trigonal Ge2SbAsSe2 (P3m1, No. 156) by HSE06 with spin-orbit coupling => HSE06 energy gap without minus with spin-orbit interaction 0.00 eV